Zr2NiSi2 in Immm / DFT-PBEsol / Debye characteristic temperature from elastic data 545.5 K
Mg3Zn4Te7 in R3m / DFT-PBEsol / cell volume per atom 30.1 Å^3/atom
BeZnSi2Bi4 in I-4 / N12 / lowest optical phonon frequency at Γ (imaginary shown as negative) 43.06 cm^-1
In$_3$Al$_3$P$_5$As in Cm, monoclinic / DFT-HSE06 / ρ 3.882 g/cm³ / mean nearest-neighbour distance 2.423 Å / cell length a 14.99 Å / unit-cell parameter b 4.031 Å / unit-cell edge length c 9.627 Å / conventional unit cell angle β 105.6 °
chromium sesquiselenide in R-3c, rhombohedral / DFT-r2SCAN (remark: without LO-TO splitting) / highest optical phonon frequency at Γ 275 cm^-1
Sc$_6$Sn$_2$C in P-3m1, trigonal / r²SCAN+rVV10 / density of states within about 0.2 eV of the Fermi energy 1.197 states/eV per atom
BaPtZn$_2$ in R-3m, rhombohedral / DFT-PBEsol / E$_f$ -0.49 eV atom⁻¹
CdAl$_4$P$_4$Te in R3m, rhombohedral / MACE-MPA-0 (machine-learned potential) / C44 18.80 GPa / ν$_{VRH}$ 0.345 / polycrystalline longitudinal sound velocity 5.838 km/s / transverse sound velocity v$_t$ of the polycrystalline aggregate 2.840 km/s / Debye characteristic temperature from elastic data 333.9 K